DFT (r2SCAN) gives the Mg-C pair (Mg on Mo's site and interstitial C) in Mo in Im-3m (108-site supercell, 1.97 Å apart, sharing 4 host neighbours, C beside 5 Mo) a change in the relaxation volume on pairing of -2.2 Å³, a largest displacement of a host atom of 0.37 Å, a Bader charge of Mg of 1.51 e, a shortest Mg-Mo distance of 2.64 Å, a displacement of Mg off the lattice site of 0.38 Å and a Bader charge of C of -1.58 e.
DFT (r2SCAN) gives an O vacancy in the interfacial region of orthorhombic Hf$_{0.5}$Zr$_{0.5}$O$_2$(100) on amorphous Al$_2$O$_3$ (0.8 Å into the orthorhombic Hf0.5Zr0.5O2 from interface 1, at a site bonded to 1 Al + 1 Hf + 1 Zr) (remark: one site in one model; shallow levels aren't counted) a stable charge with the Fermi level at the VBM of orthorhombic Hf0.5Zr0.5O2 of 2 e and a stable charge with the Fermi level at the CBM of orthorhombic Hf0.5Zr0.5O2 of 0.00 e.
r2SCAN+rVV10//rev-vdW-DF2 gives the reaction SiH2Cl2* → SiHCl2* + H* on Si-terminated tetragonal WSi2(112) precovered with 12.9 O per nm² (1.24 nm² cell) (remark: not checked against measurements; the surface itself rearranges; may include a further rebuilding of the surface) a reaction energy (each species adsorbed separately) of -0.42 eV.
DFT (r2SCAN) predicts that an In atom (bonded to 5 O at 2.10 to 2.15 Å) in a-InGaO (In:Ga = 1:1) (no defects, quench #6) (remark: such values missed their lab check, which had only other elements; a learned potential made the glass) has a quadrupole coupling C_Q of ¹¹⁵In of 195 MHz and a field-gradient asymmetry η of 0.36.